Simulation summary

ThCd2 (10-11) surface (No. 191), 10.6 Å thick
functional: DFT-PBEsol
work function: 3.77 eV

fergusonite LuNbO4 (110) surface (No. 15), 4.7 Å thick
functional: r2SCAN+D3(BJ)
electron affinity χ: 2.27 eV